Simulation summary

[HSE06 on r²SCAN geometries] am-InGaZnO₄, O atom (bonded to 2 In, 1 Ga and 1 Zn; 2.45 Å from the defect) at an O vacancy holding one H (charge -1; as H on metal; the missing O was bonded to 2 In, 1 Ga and 1 Zn; nearest metals In at 2.1 Å, Ga at 2.1 Å, Zn at 2.2 Å, In at 2.3 Å and Zn at 3.3 Å) (remark: such values missed their lab check; a learned potential made the glass; it may ionize in a larger cell; metals trap two of the electrons, and in HSE06 such forms are almost never as stable as charge +1): NQCC C_Q for ¹⁷O = 2.43 MHz